We ran DD-PBE0 on N on O's site in amorphous In-Ga-Zn oxide (In:Ga:Zn = 5:1:6) (at an O site originally bonded to In at 2.03 Å, Zn at 2.05 Å, In at 2.09 Å, Zn at 2.44 Å, Fermi level at the conduction band minimum, against ½N2 and ½O2) (remark: a learned potential made the glass; not checked against measurements, and a related check on crystals missed; one site in one model) and found that its E_f (q = +1) is 5.35 eV and its E_f (q = -1) is 4.09 eV.